Simulation summary

| formula | case | functional | remark | share of the carriers on layer 3 from the bottom with 1×10¹³ electrons per cm² | share of the carriers on layer 4 from the bottom with 1×10¹³ electrons per cm² | share of the carriers on layer 1 from the bottom with 3×10¹³ electrons per cm² | share of the carriers on layer 2 from the bottom with 3×10¹³ electrons per cm² | share of the carriers on layer 3 from the bottom with 3×10¹³ electrons per cm² | share of the carriers on layer 4 from the bottom with 3×10¹³ electrons per cm² |
|---|---|---|---|---|---|---|---|---|---|
| 4-layer stack of H-MoTe2 in AbA BcB CaC AbA stacking | sites labeled bottom to top, uppercase for anions, carriers induced equally by top and bottom gates, Fermi-Dirac occupations at 300 K, frozen geometry | r²SCAN+rVV10 | not checked against measurements | 0.21 | 0.08 | 0.38 | 0.23 | 0.18 | 0.21 |
| 4-layer WS₂ slab with the stacking sequence AbA BcB AbA BcB | sites labeled bottom to top, uppercase for anions, carriers induced equally by top and bottom gates, Fermi-Dirac occupations at 300 K, frozen geometry | rev-vdW-DF2 | not checked against measurements | 0.37 | 0.16 | 0.26 | 0.23 | 0.30 | 0.20 |